Crystal & Space group & System & Theory & Remark & Result \\
\hline
stannite-type InZn2CuSe4 & - & tin-for-indium substitution & r2SCAN with HSE06 band edges & - & emission width at 300 K (hole capture at charge 0) 0.34 eV \\
2H-CuAlO2 & P63/mmc & Sm on Cu's site & r2SCAN with HSE06 band edges & - & emission width at 300 K (hole capture at charge +1) 0.43 eV \\
Al2BiS4 & P4/nnc & vacancy on the sulfur sublattice & r2SCAN with HSE06 band edges & - & emission width at 300 K (hole capture at charge +1) 0.56 eV \\
2H-SiC & P63mc & B on C's site & HSE06 hybrid DFT & further charges may be stable & emission width at 300 K (electron capture at charge 0) 0.44 eV \\